First-principles data

At the r2SCAN+D4 level, ZrGeTe₄ (Cmc2₁) shows a bulk modulus B of 25 GPa.
At the PBEsol level, Cr₂C (dichromium carbide) (P3̄1m) shows a bulk modulus B of 309 GPa.
At the r2SCAN level, Y2PtSe (Cmcm) shows a bulk modulus B of 90 GPa.
At the r2SCAN level, BaS₃ (barium trisulfide) (P4̄2₁m) shows a bulk modulus B of 38 GPa.